{"compound": "LaZn4", "space_group": "Cmcm", "system": "(100) surface, 6.2 Å film", "method": "DFT (PBEsol)", "work function [eV]": 3.85}
{"compound": "(112̄0) trigonal Co₂RhMo surface", "space_group": "P3m1, #156", "system": "4.0 Å thick film", "method": "r2SCAN meta-GGA", "work function [eV]": 4.30}
{"compound": "TiMoSi4", "space_group": "C2/m", "system": "(001) surface, 14.1 Å film", "method": "DFT (PBEsol)", "work function [eV]": 4.32}
{"compound": "(100) orthorhombic ZnAuNi₂ surface", "space_group": "Pmmn, #59", "system": "8.5 Å thick film", "method": "r2SCAN meta-GGA", "remark": "doubtful: the cells may differ in a second way, such as a distortion that only some of them made, so their differences needn't come from the stated change", "work function [eV]": 4.98}
{"compound": "(001) tetragonal AgBa₂O₄ surface", "space_group": "I4/mmm, #139", "system": "19.3 Å thick film", "method": "r²SCAN+rVV10", "work function [eV]": 3.59}
{"compound": "Cu2HfP2", "space_group": "P-3m1", "system": "(0001) surface, 12.1 Å film", "method": "vdW-DF2", "remark": "doubtful", "work function [eV]": 4.60}
{"compound": "(112̄0) rhombohedral Eu₂PBr surface", "space_group": "R3̄m, #166", "system": "6.3 Å thick film", "method": "r2SCAN meta-GGA", "work function [eV]": 2.65}
{"compound": "SrPd2P4", "system": "(100) film, about 10 Å thick (on the ordered crystal's own axes)", "method": "BEEF-vdW", "work function [eV]": 4.68}
{"compound": "(101̄0) hexagonal Cu₂AuY₃Mg₃ surface", "space_group": "P6̄2m, #189", "system": "6.4 Å thick film", "method": "HSE06 hybrid DFT", "work function [eV]": 2.91}
{"compound": "(100) tetragonal Ga₂Co₂Y surface", "space_group": "P4/nmm, #129", "system": "4.0 Å thick film", "method": "HSE06 hybrid DFT", "work function [eV]": 3.47}
{"compound": "Pt4Cu5Ge", "space_group": "P-1", "system": "(001) surface, 11.5 Å film", "method": "DFT-LDA", "work function [eV]": 5.09}
{"compound": "(110) tetragonal AuMoV₂ surface", "space_group": "P4/mmm, #123", "system": "8.8 Å thick film", "method": "r²SCAN+D3(BJ)+SOC", "work function [eV]": 4.72}
{"compound": "(101̄0) hexagonal CoZrC surface", "space_group": "P6̄2m, #189", "system": "10.3 Å thick film", "method": "HSE06 hybrid DFT", "remark": "doubtful: the cells may be in different spin or electronic states, so their differences needn't come from the stated change", "work function [eV]": 3.63}
{"compound": "(101̄0) rhombohedral AlZn₂PdY₄ surface", "space_group": "R3̄m, #166", "system": "4.3 Å thick film", "method": "DFT (PBEsol)", "work function [eV]": 3.21}
{"compound": "(101̄0) hexagonal Pd₆Ca₂As₃ surface", "space_group": "P6̄2m, #189", "system": "6.3 Å thick film", "method": "HSEsol", "work function [eV]": 3.89}
{"compound": "ScAg2Zn", "space_group": "P4mm", "system": "(110) surface, 11.7 Å film", "method": "DFT (PBEsol)", "work function [eV]": 4.07}
{"compound": "(001) cubic CuNi₄Se₈ surface", "space_group": "F4̄3m, #216", "system": "14.8 Å thick film", "method": "vdW-DF3-opt2", "work function [eV]": 5.40}
{"compound": "(101̄0) hexagonal Al₅PdY₃ surface", "space_group": "P6̄2m, #189", "system": "6.0 Å thick film", "method": "SOGGA", "work function [eV]": 3.19}
{"compound": "(110) tetragonal In₅YCa₄ surface", "space_group": "P4/mmm, #123", "system": "5.4 Å thick film", "method": "HISS", "work function [eV]": 3.29}
{"compound": "NiFe₄", "system": "film with its surfaces parallel to the (101̄1) planes, ≈8-Å-thick layer, film plane {733} in the underlying cubic frame", "method": "DFT (PBEsol)", "work function [eV]": 4.45}
{"compound": "(100) tetragonal GaPtNb₆ surface", "space_group": "I4/mmm, #139", "system": "11.9 Å thick film", "method": "r2SCAN meta-GGA", "work function [eV]": 4.61}
{"compound": "(110) tetragonal GaCa₅ surface", "space_group": "P4/mmm, #123", "system": "7.9 Å thick film", "method": "r2SCAN meta-GGA", "work function [eV]": 2.88}
{"compound": "LiYbCu2P2", "space_group": "P-3m1", "system": "(10-10) surface, 10.2 Å film", "method": "HSE06 hybrid DFT", "remark": "doubtful", "work function [eV]": 5.13}
{"compound": "ScNbB3", "space_group": "Cmcm", "system": "(001) surface, 10.9 Å film", "method": "optPBE-vdW", "work function [eV]": 3.99}